We ran DFT-PBE on TaW3N4 (Amm2) (+1% biaxial strain in the (001) plane) and found that its a-axis length is 2.922 Å, its b is 5.861 Å, its cell parameter along the c axis is 9.952 Å, its mass density is 15.36 g/cc, its mean nearest-neighbour (NN) spacing is 2.211 Å and its minimum first-shell coordination distance d_min of N is 2.203 Å.

We ran DFT-PBE on PrFe2Co2Ge2 (Pnnm, no. 58) and found that its a-axis length is 6.758 Å, its b is 7.863 Å and its cell parameter along the c axis is 4.034 Å.

We ran DFT-PBEsol on MnFe2Pt3Ni6 (Pmm2, no. 25) and found that its a-axis length is 3.628 Å, its b is 3.653 Å, its cell parameter along the c axis is 10.86 Å, its mass density is 12.74 g/cc, its mean nearest-neighbour (NN) spacing is 2.515 Å and its minimum first-shell coordination distance d_min of Fe is 2.432 Å.

When Cs2Cu2Cl3Br3 (Cm, no. 8) (uniaxial strain ε = -0.8% along [010]) is calculated with DFT-PBEsol, the a-axis length is 12.63 Å, the b is 7.156 Å, the cell parameter along the c axis is 6.184 Å, the mass density is 4.392 g/cc, the mean nearest-neighbour (NN) spacing is 2.599 Å and the minimum first-shell coordination distance d_min of Cl is 2.279 Å.

We ran DFT-PBEsol on Hf2SnGeO8 (P2/m, no. 10) and found that its a-axis length is 4.710 Å, its b is 3.129 Å, its cell parameter along the c axis is 9.457 Å, its mass density is 8.059 g/cc, its mean nearest-neighbour (NN) spacing is 1.993 Å and its β (conventional cell) is 90.95 °.

We ran DFT-r2SCAN on CuAl2-type Zr2Rh and found that its a-axis length is 6.493 Å, its cell parameter along the c axis is 5.652 Å, its mass density is 7.955 g/cc, its mean nearest-neighbour (NN) spacing is 2.802 Å, its minimum first-shell coordination distance d_min of Rh is 2.802 Å and its longest Rh–X distance (X = first-shell neighbor) is 2.826 Å. In experiments on Zr2Rh (I4/mcm), a = 6.494, c = 5.606 Å (CuAl2 type).

When Zr5CN4 (R-3m, no. 166) (P = 4 GPa) is calculated with DFT-PBEsol, the a-axis length is 3.226 Å, the cell parameter along the c axis is 39.39 Å, the mass density is 7.356 g/cc, the mean nearest-neighbour (NN) spacing is 2.271 Å, the minimum first-shell coordination distance d_min of N is 2.264 Å and the longest N–X distance (X = first-shell neighbor) is 2.307 Å.

We ran DFT-PBEsol on rutile MnO2 (+1.2% (001) biaxial strain) and found that its a-axis length is 4.423 Å, its cell parameter along the c axis is 2.805 Å, its mass density is 5.261 g/cc, its mean nearest-neighbour (NN) spacing is 1.867 Å, its minimum first-shell coordination distance d_min of O is 1.867 Å and its longest O–X distance (X = first-shell neighbor) is 1.896 Å. In the lab, unstrained MnO2 (pyrolusite (β, rutile type), P42/mnm) shows a = 4.39, c = 2.87 Å. In the lab, unstrained MnO2 (pyrolusite, P42/mnm) shows a density of 5.026 g/cm³ (given as specific gravity).